DFT-HSE06 run on KMnSbI6 (space group P312), (11-20) surface, 7.6 Å film finished: magnetic moment per atom = 0.56 μ_B/atom
DFT-r2SCAN run on WPd5Cu4 (space group P4/mmm), neutral W vacancy, 40-atom cell finished: D(E) averaged from about 0.4 eV below to about 0.4 eV above E_F = 0.680 states/eV per atom